First-principles data

Formula, Symmetry, System, Method, Remark, Result
MgVI₄, R3̄m, "Li on the Mg site (Li_Mg), substitution level 1/4", MACE-MPA-0+D3(BJ) (machine-learned potential), -, substitution energy 0.40 eV
Fe₅GaGe₂, I4/mmm, "neutral missing Fe atom (VFe) (next to 8 Fe), cell size N_atoms = 32", DFT-PBEsol, doubtful, mean outward shift of the defect site's first shell of neighbours 0.029 Å; largest shift of a host atom 0.054 Å
congolite (Fe-Cl boracite), -, "neutral missing B atom (VB) (site 2 of 3), cell size N_atoms = 48", DFT-r2SCAN, -, net spin moment of the cell 27 μB; largest spin moment on one atom 3.699 μB
ordered MgS₀.₂₅Te₀.₇₅, Pmn2₁, "Br on the S site (BrS), substitution level 1/4", DFT-HSE06, doubtful: it includes the strain energy of another functional's geometry, substitution energy 2.39 eV
MgZrSe2, P63/mmc, "(10-10) surface, 9.6 Å film", SevenNet-l3i5+D3(BJ) (machine-learned potential), -, surface energy 1.00 J/m²
GaAl5As3Sb3, P3m1, "Ge substituting for As (next to 1 Al and 3 Ga), 1 in 12", DFT (LDA), doubtful: it includes the strain energy of another functional's geometry, substitution energy 0.99 eV
HfZrS2Se2, P3m1, "Cl substituting for S (site 3 of 4), 1 in 12", PBEsol0, doubtful, calculated widest gap near the Fermi level 0.829 eV; net spin moment of the cell 0.500 μB; largest spin moment on one atom 0.102 μB
gahnite (zinc aluminate), -, "Ir on the Zn site (IrZn), substitution level 1/8", DFT-PBEsol, -, net spin moment of the cell 3 μB; largest spin moment on one atom 1.645 μB